Crystal & Symmetry & Method & Result \\
\hline
ZrAuGa & P-6m2, #187 & PBEsol + SOC & a-axis resistivity at 300 K 44 μΩ cm; ρ_c(300 K) 77 μΩ cm \\
Sr4Rh & Cmce, #64 & r2SCAN & a-axis resistivity at 300 K 22 μΩ cm; ρ_b(300 K) 20 μΩ cm; ρ_c(300 K) 23 μΩ cm \\
Co3Ga2Ge & Cmmm, #65 & PBEsol & a-axis resistivity at 300 K 11 μΩ cm; ρ_b(300 K) 12 μΩ cm; ρ_c(300 K) 11 μΩ cm \\
Sr3Mg6In5 & Immm, #71 & r2SCAN & a-axis resistivity at 300 K 38 μΩ cm; ρ_b(300 K) 40 μΩ cm; ρ_c(300 K) 110 μΩ cm \\